Calculated properties

MgTeO4 in Pnc2
functional: r²SCAN
electron density-of-states effective mass: 0.40 mₑ
electron effective density of states (Nc) at 300 K: 6.4e+18 cm⁻³
energy of the next conduction band above the lowest one: 3.18 eV
effective mass of holes: 3.2 mₑ
density of states effective mass of holes: 5.4 mₑ
valence band effective density of states Nv at 300 K: 3.1e+20 cm⁻³

PrZn2PN4 in I-42m
functional: r²SCAN
electron density-of-states effective mass: 0.32 mₑ
electron effective density of states (Nc) at 300 K: 4.5e+18 cm⁻³
energy of the next conduction band above the lowest one: 1.01 eV
effective mass of holes: 0.88 mₑ
density of states effective mass of holes: 1.4 mₑ
valence band effective density of states Nv at 300 K: 4.2e+19 cm⁻³

Ba2BeUS5 in Cmc21
functional: r²SCAN+rVV10
electron density-of-states effective mass: 6.5 mₑ
electron effective density of states (Nc) at 300 K: 4.1e+20 cm⁻³
separation between the lowest conduction band and the next one of the same spin: 0.00 eV
effective mass of holes: 1.4 mₑ
density of states effective mass of holes: 4.6 mₑ
valence band effective density of states Nv at 300 K: 2.5e+20 cm⁻³

Cm2Cl3 in C2/m
functional: r²SCAN+rVV10
electron density-of-states effective mass: 12 mₑ
electron effective density of states (Nc) at 300 K: 1.1e+21 cm⁻³
separation between the lowest conduction band and the next one of the same spin: 0.06 eV
effective mass of holes: 5.2 mₑ
density of states effective mass of holes: 6.2 mₑ
valence band effective density of states Nv at 300 K: 3.9e+20 cm⁻³